Simulation summary

With HSE06 hybrid DFT, we obtain for a neutral vacancy on the Al sublattice in Al$_{2}$TiLa$_{3}$O$_{9}$ in Cmmm, #65 (30-atom cell, from the pure elements) (remark: doubtful: it includes the strain energy of another functional's geometry) a defect formation energy of 5.84 eV.
Calculations on a neutral vacancy on the Ag sublattice in Ag$_{2}$PO$_{4}$ in I4/mmm, #139 (28-atom cell, from the pure elements) with HSE06 hybrid DFT (remark: doubtful: it includes the strain energy of another functional's geometry) yield a defect formation energy of 1.30 eV.
With r2SCAN+SOC, we obtain for a neutral vacancy on the Pd sublattice (site 5 of 5) in BiPd$_{14}$Zr in P4/mmm, #123 (32-atom cell, from the pure elements) (remark: doubtful: it includes the strain energy of another functional's geometry) a defect formation energy of 1.25 eV.
With DFT (PBEsol), we obtain for a neutral vacancy on the Sr sublattice (next to 4 Au and 8 P) in AuSrP in Pmmm, #47 (24-atom cell, from the pure elements) a defect formation energy of 3.46 eV.
With MACE-MPA-0+D3(BJ) (machine-learned potential), we obtain for a neutral P antisite on the Ga site (site 2 of 5) in Ga$_{5}$In$_{3}$P$_{7}$As in Cm, #8 (32-atom cell, from the pure elements) a defect formation energy of 1.81 eV.
With r2SCAN+rVV10, we obtain for a neutral vacancy on the Sb sublattice (next to 4 Ga) in AlGa$_{4}$InSb$_{6}$ in P2, #3 (24-atom cell, from the pure elements) (remark: doubtful: it includes the strain energy of another functional's geometry) a defect formation energy of 2.98 eV.
Calculations on a neutral vacancy on the vanadium sublattice (site 2 of 2) in WV$_{2}$ in P6$_{3}$/mmc, #194 (36-atom cell, V-rich) with r2SCAN meta-GGA yield a defect formation energy of 2.65 eV.
Calculations on a neutral Cu interstitial in MgCaF$_{4}$ in C2/c, #15 (24-atom cell, from the pure elements) with DFT (PBEsol) yield a defect formation energy of 5.11 eV.
Calculations on a neutral Cu interstitial in BaSrGa4O8 in Imm2 (28-atom cell, from the pure elements) with HSE06 hybrid DFT (remark: doubtful: it includes the strain energy of another functional's geometry) yield a defect formation energy of 3.11 eV.
Calculations on a neutral Mo vacancy in MoPt9Cu2 in P4/mmm (48-atom cell, from the pure elements) with r2SCAN+D3(BJ)-ATM yield a defect formation energy of 1.31 eV.
With r2SCAN meta-GGA, we obtain for a neutral Se vacancy (site 3 of 3) in Pb7Se5Te2 in C2/m (42-atom cell, from the pure elements) a defect formation energy of 2.58 eV.
With r2SCAN meta-GGA, we obtain for a neutral C vacancy in Ti2C in P-3m1 (27-atom cell, Ti-rich) a defect formation energy of 0.61 eV.